DFT results

## the reaction Si2H6* → 2 SiH3* on Ru(0001) precovered with 1.9 acac per nm², 1.59 nm² cell, acac: acetylacetonate
optB88-vdW//rev-vdW-DF2 results
remark: the same calculation in rev-vdW-DF2 missed its lab check on clean surfaces' barriers; the barrier may be too high, as the path starts above the reactants' lowest state; an earlier saddle may be higher
transition-state energy relative to the gas-phase reactant: -3.40 eV